Computed values

compound & symmetry & theory & remark & enthalpy of formation [eV/atom] \\
\hline
Mg₂PdAu₃Zn₁₀ intermetallic & Cm & HSE06 hybrid DFT & - & -0.26 \\
Ca₂RhZn₃ intermetallic & P6₃/mmc & r2SCAN+SOC & doubtful: it includes the strain energy of another functional's geometry & -0.44 \\